Simulation summary

isolated Hf⁰–Tl⁰ atom pair, lowest state found, referenced to the free atoms by scalar-relativistic CCSD(T) (remark: not checked against measurements; lacks spin-orbit coupling, which matters here) -> pair interaction energy at an interatomic distance of 2.2 Å 1.217 eV, pair interaction energy at an interatomic distance of 2.4 Å -0.313 eV, pair interaction energy at an interatomic distance of 2.6 Å -1.095 eV